Computed values

With LAK on r²SCAN geometries, we obtain for an O atom (bonded to 1 Ga and 3 Zn; 2.72 Å from the defect) at an O vacancy (charge 0; the missing O was bonded to 2 Ga and 1 Zn; nearest metals Ga at 1.6 Å, Ga at 1.8 Å, Zn at 2.5 Å, Zn at 3.0 Å and Zn at 3.4 Å) in amorphous Ga-Zn oxide (Ga:Zn = 1:5) (remark: such values missed their lab check; a learned potential made the glass) a NQCC C_Q for ¹⁷O of -0.61 MHz.
With r²SCAN with semicore states, we obtain for an O atom (bonded to 3 Ga at 1.81 to 2.03 Å) in amorphous In-Ga-O with In:Ga = 1:5 (quenched structure 5, no defects) (remark: such values missed their lab check; a learned potential made the glass) a NQCC C_Q for ¹⁷O of 4.68 MHz.
Calculations on an O atom (bonded to 1 In and 2 Ga; 3.63 Å from the defect) at interstitial H (charge +1; as a hydroxyl; nearest metals Ga at 2.5 Å, Ga at 2.7 Å, Ga at 2.7 Å, In at 2.7 Å and Ga at 3.3 Å) in amorphous In-Ga-O with In:Ga = 1:2 with LAK on r²SCAN geometries (remark: such values missed their lab check; a learned potential made the glass) yield a NQCC C_Q for ¹⁷O of 3.95 MHz.
With DFT (r2SCAN), we obtain for an O atom (bonded to 3 Ga; 3.16 Å from the defect) at an O vacancy with one H 3.6 Å away (charge -1; as H on metal; the missing O was bonded to 3 In and 1 Ga; the metals nearest to the vacant site are Zn at 1.5 Å, Ga at 1.6 Å, In at 2.5 Å, Zn at 2.8 Å and Zn at 3.5 Å) in amorphous In-Ga-Zn oxide (In:Ga:Zn = 3:1:2) (remark: such values missed their lab check; a learned potential made the glass; it may ionize in a larger cell; metals trap two of the electrons, and in HSE06 such forms are almost never as stable as charge +1) a NQCC C_Q for ¹⁷O of 5.24 MHz and an EFG asymmetry parameter η of 0.42.
Calculations on an O atom (bonded to 2 In and 2 Ga at 1.89 to 2.47 Å) in a-In–Ga–Zn–O with cation ratio In:Ga:Zn = 1:4:1 (quenched structure 8, no defects) with r²SCAN with semicore states (remark: such values missed their lab check; a learned potential made the glass) yield a NQCC C_Q for ¹⁷O of 3.81 MHz.
With LAK on r²SCAN geometries, we obtain for an O atom (bonded to 1 Ga and 3 Zn; 3.22 Å from the defect) at an O vacancy with one H 3.6 Å away (charge -1; as H on metal; the missing O was bonded to 2 In and 1 Ga; the metals nearest to the vacant site are Zn at 1.5 Å, In at 1.9 Å, Zn at 2.1 Å, Zn at 2.6 Å and Ga at 3.0 Å) in amorphous InGaZnO4 (cooled at 270 K/ps) (remark: such values missed their lab check; a learned potential made the glass; metals trap two of the electrons, and in HSE06 such forms are almost never as stable as charge +1; includes a lasting rearrangement of the glass) a NQCC C_Q for ¹⁷O of -2.18 MHz.
With LAK on r²SCAN geometries, we obtain for an O atom (bonded to 3 Ga; 3.53 Å from the defect) at an O vacancy (charge 0; the missing O was bonded to 3 Ga; nearest metals Ga at 1.2 Å, Ga at 1.7 Å, Ga at 2.6 Å, Ga at 3.1 Å and Ga at 3.1 Å) in amorphous Ga-Zn-O with Ga:Zn = 5:1 (remark: such values missed their lab check; a learned potential made the glass; includes a lasting rearrangement of the glass) a NQCC C_Q for ¹⁷O of 4.92 MHz.
Calculations on an O atom (bonded to 3 Ga; 2.86 Å from the defect) at an O vacancy with one H 3.0 Å away (charge -1; as H on metal; the missing O was bonded to 3 Ga; the metals nearest to the vacant site are Ga at 1.5 Å, Ga at 1.8 Å, Ga at 2.3 Å, Ga at 3.2 Å and Ga at 3.5 Å) in amorphous Ga2O3 with HSE06 on r²SCAN geometries (remark: such values missed their lab check; a learned potential made the glass; metals trap two of the electrons) yield a NQCC C_Q for ¹⁷O of 5.21 MHz.